{"formula": "ScGdS2I2", "sg": "Pmm2", "xc": "r²SCAN+rVV10", "volume per atom [Å³ per atom]": 32}
{"formula": "Rb3Ce2PuSe6", "sg": "C2/m", "xc": "r²SCAN+rVV10", "effective electron mass at 9° to the a* axis [m₀]": 36}